Computed values

Task: estimate the DFT-r2SCAN result for Zr2Cr3Mn (110) (C2/m, No. 12) (terminated by Cr2Mn over Zr).
Answer: work function 4.4 eV

Q: What does DFT-r2SCAN give for Ti5C4N (10-11) (R-3m, No. 166) (terminated by N over Ti)?
A: The work function is 4.3 eV.